First-principles data

ωB97M-V/SMD//B3LYP-D4 predicts that the second reaction intermediate of Si-Ge bond breaking in the wet etching of SiGe by aqueous OH⁻ (cluster model SiF3-Ge(GeH3)3) (3 further explicit waters, etchant at 1 mol/L, associative path; at this point: with the bond broken and a new group on the center) has an IAO charge on the central Si atom of 2.11 e, an IAO charge q(Ge) of the leaving atom of -0.43 e and a new-bond Si–O Wiberg index of 0.87.
ωB97M-V/SMD//B3LYP-D4 gives the intermediate in the aqueous cleavage of the Si-C bond of Si(CH3)(OH)2-CH3 (a cluster model of a low-k organosilicate) by water (3 further explicit waters, in pure water, dissociative path; at this point: with the bond broken and nothing in its place) an IAO charge on the central Si atom of 1.77 e and an IAO charge q(C) of the leaving atom of -0.68 e.